DFT results

Calculations on a neutral Mg-on-Sc antisite (next to 12 Fe, 1 Mg and 3 Sc) in MgSc3Fe8 in R3m (36-atom cell) with r2SCAN yield a near-Fermi-level density of states (DOS, window half-width ≈ 0.4 eV) of 0.787 states/eV per atom, a spin polarization ratio near the Fermi energy of -53.10 %, a net μ_spin per cell of 48.95 Bohr magnetons and a maximum atom-resolved spin moment of 2.634 Bohr magnetons.
Calculations on Cd_Bi (8-fold site) in CaRhBi2 in P4/nmm (1 of 16 replaced) with HSE06 yield a near-Fermi-level density of states (DOS, window half-width ≈ 0.4 eV) of 0.467 states/eV per atom.
Calculations on Sr2Au5Al5 in Pmmm with HSEsol yield a near-Fermi-level density of states (DOS, window half-width ≈ 0.4 eV) of 0.315 states/eV per atom.
With HISS, we obtain for Ir2YO6 in P-31m (remark: doubtful: this method may have relaxed the cell to another structure than the given one) a near-Fermi-level density of states (DOS, window half-width ≈ 0.4 eV) of 0.077 states/eV per atom and a spin polarization ratio near the Fermi energy of -99.91 %.
Calculations on TiSn2Pt2Se10 in C2/m with optPBE-vdW yield a near-Fermi-level density of states (DOS, window half-width ≈ 0.4 eV) of 0.219 states/eV per atom.
With r2SCAN, we obtain for neutral V_Si (next to 3 Hf, 5 Si and 2 Ti) in ordered Hf0.5Ti0.5Ge0.25Si1.75 in C2 (cell size N_atoms = 24) a near-Fermi-level density of states (DOS, window half-width ≈ 0.4 eV) of 0.431 states/eV per atom.
Calculations on neutral Ca_Ga (site 2 of 3) in Ca2Cu3ZnGa4 in P-4m2 (cell size N_atoms = 30) with r2SCAN+D3(BJ)-ATM+SOC yield a near-Fermi-level density of states (DOS, window half-width ≈ 0.4 eV) of 0.393 states/eV per atom.
Calculations on CuSn2S4 in I41/amd with LDA yield a near-Fermi-level density of states (DOS, window half-width ≈ 0.4 eV) of 0.363 states/eV per atom.
With LDA, we obtain for neutral V_Ni in Sr2NiGe2 in C2/m (cell size N_atoms = 30) a near-Fermi-level density of states (DOS, window half-width ≈ 0.4 eV) of 0.619 states/eV per atom.
Calculations on neutral C_i in TiCoAl4 in Amm2 (cell size N_atoms = 36) with PBEsol yield a near-Fermi-level density of states (DOS, window half-width ≈ 0.4 eV) of 0.547 states/eV per atom.
Calculations on Fe2NiP in P1 with PBEsol (remark: doubtful: it relaxed to a cell whose proportions differ from the given one's by over 8%) yield a near-Fermi-level density of states (DOS, window half-width ≈ 0.4 eV) of 0.805 states/eV per atom, a spin polarization ratio near the Fermi energy of -21.98 % and a maximum atom-resolved spin moment of 2.158 Bohr magnetons.
With PBEsol, we obtain for neutral V_Sn (site 2 of 3) in Sr2MgGa3Sn4 in C222 (cell size N_atoms = 30) a near-Fermi-level density of states (DOS, window half-width ≈ 0.4 eV) of 0.414 states/eV per atom.
Calculations on a neutral vanadium-on-manganese antisite defect in V5MnSi2 in P-4m2 (cell size N_atoms = 32) with PBEsol yield a near-Fermi-level density of states (DOS, window half-width ≈ 0.4 eV) of 0.989 states/eV per atom.
Calculations on Mn_Al (site 1 of 3) in h-TiAl2 (1 of 24 replaced) with r2SCAN yield a near-Fermi-level density of states (DOS, window half-width ≈ 0.4 eV) of 0.486 states/eV per atom, a spin polarization ratio near the Fermi energy of -4.53 % and a maximum atom-resolved spin moment of 3.438 Bohr magnetons.
With r2SCAN-L, we obtain for Ga substituting for Ir in Cr3Ir in Pm-3n (1 in 8) a near-Fermi-level density of states (DOS, window half-width ≈ 0.4 eV) of 1.304 states/eV per atom.
With PBEsol, we obtain for Ag4Au4Al in Cm a near-Fermi-level density of states (DOS, window half-width ≈ 0.4 eV) of 0.297 states/eV per atom.
With HSE06, we obtain for neutral V_Ta in TaW3N4 in Pmm2 (cell size N_atoms = 32) a near-Fermi-level density of states (DOS, window half-width ≈ 0.4 eV) of 0.323 states/eV per atom.
Calculations on neutral Ta_Hf (next to 6 Te) in Hf2TaSe3Te3 in P3m1 (cell size N_atoms = 36) with r2SCAN+rVV10 yield a near-Fermi-level density of states (DOS, window half-width ≈ 0.4 eV) of 0.364 states/eV per atom.
Calculations on neutral V_Pd (next to 4 Au, 5 Pd and 3 Zr) in ZrPd6Au2 in C2/m (cell size N_atoms = 36) with r2SCAN yield a near-Fermi-level density of states (DOS, window half-width ≈ 0.4 eV) of 0.505 states/eV per atom.
Calculations on Al_Sn (4-fold site) in MgIr2Sn2 in P2/c (1 of 12 replaced) with HSE06 yield a near-Fermi-level density of states (DOS, window half-width ≈ 0.4 eV) of 0.307 states/eV per atom.
Calculations on neutral Nb_Ti in TiNb2Pt in P42/mmc (cell size N_atoms = 32) with AM05 yield a near-Fermi-level density of states (DOS, window half-width ≈ 0.4 eV) of 0.924 states/eV per atom.
With HSEsol, we obtain for CuNiZn2Si in P2/m (remark: doubtful) a near-Fermi-level density of states (DOS, window half-width ≈ 0.4 eV) of 0.189 states/eV per atom.
Calculations on In_Sc (12-fold site) in Y2Sc2O in P4/mmm (1 of 12 replaced) with MS1 yield a near-Fermi-level density of states (DOS, window half-width ≈ 0.4 eV) of 0.956 states/eV per atom.
With vdW-DF3-opt1, we obtain for HfTaZr in P3m1 a near-Fermi-level density of states (DOS, window half-width ≈ 0.4 eV) of 1.346 states/eV per atom.
Calculations on ScV2AlO6 in R3 with r2SCAN (remark: doubtful: the run may have ended in a false, metastable or unconverged electronic or spin state) yield a near-Fermi-level density of states (DOS, window half-width ≈ 0.4 eV) of 0.386 states/eV per atom and a maximum atom-resolved spin moment of 1.676 Bohr magnetons.
Calculations on Hf_Sc in Sc3RuAl3Sn2 in P-62m (1 of 9 replaced) with rev-vdW-DF2 yield a near-Fermi-level density of states (DOS, window half-width ≈ 0.4 eV) of 0.349 states/eV per atom.
With HSEsol, we obtain for Pt_Pd (site 3 of 7) in Fe3Pd13 in Amm2 (1 of 26 replaced) a near-Fermi-level density of states (DOS, window half-width ≈ 0.4 eV) of 0.432 states/eV per atom, a spin polarization ratio near the Fermi energy of -49.27 %, a net μ_spin per cell of 28.94 Bohr magnetons and a maximum atom-resolved spin moment of 3.818 Bohr magnetons.
With rSCAN, we obtain for neutral Zr_Sc (site 3 of 4) in Sc9ZrAl2 in P4/mmm (cell size N_atoms = 24) a near-Fermi-level density of states (DOS, window half-width ≈ 0.4 eV) of 1.219 states/eV per atom.
Calculations on Cd substituting for In in Ni3AuInBi in P3m1 (1 in 6) with PBEsol yield a near-Fermi-level density of states (DOS, window half-width ≈ 0.4 eV) of 0.593 states/eV per atom.
Calculations on Zr2MoSi6 in C222 with HSE06 yield a near-Fermi-level density of states (DOS, window half-width ≈ 0.4 eV) of 0.216 states/eV per atom.
With HSE06, we obtain for Se_Ir in IrO2 in Pa-3 (25% Se doping) a near-Fermi-level density of states (DOS, window half-width ≈ 0.4 eV) of 0.194 states/eV per atom.
With r2SCAN, we obtain for Hf_Y in MgLa2Y in P4mm (1 of 8 replaced) (remark: doubtful: the cells may differ in a second way, such as a distortion that only some of them made, so their differences needn't come from the stated change) a near-Fermi-level density of states (DOS, window half-width ≈ 0.4 eV) of 1.156 states/eV per atom.